Calculated properties

At the GGA-PBEsol level, Cl substituting for O in a TiN(001)/monoclinic ZrO₂(010)/TiN(001) stack carrying 5.5 extra O atoms per nm² (2.1 Å from the outermost electrode layer at interface 1, site with 1 Ti + 2 Zr nearest neighbours, areal density 9.2×10¹³ cm⁻²) (remark: one site in one model; only its sign was checked against measurements) shows an electron barrier shift (positive for an increase in effective work function) of -0.06 eV.
According to LAK, a Ti vacancy in a stack of amorphous HfO2 between TiN(001) electrodes (at interface 1, in the electrode monolayer next to the oxide, with 5 N–defect and 1 O–defect bonds, 8.6×10¹³ cm⁻²) (remark: one site in one model; only its sign was checked against measurements) has an electron barrier shift (positive for an increase in effective work function) of 0.15 eV.
According to HSE, interstitial O in a stack of orthorhombic Hf0.5Zr0.5O2 between TiN(111) electrodes (1.4 angstrom from the electrode's outer atomic plane at interface no. 1, 6.3×10¹³ per square centimetre) (remark: one site in one model; the oxide holds a little charge at the Fermi level; run without spin; only its sign was checked against measurements) has an electron barrier shift (positive for an increase in effective work function) of -0.02 eV.
At the HSE level, Si on Mo's site in a stack of amorphous Al2O3 between Mo(110) electrodes (at interface 1, in the electrode monolayer next to the oxide, with 3 Al–defect and 10 Mo–defect bonds, 8.9×10¹³ cm⁻²) (remark: one site in one model; includes a wider rearrangement of the stack; only its sign was checked against measurements) shows an electron barrier shift (positive for an increase in effective work function) of -0.46 eV.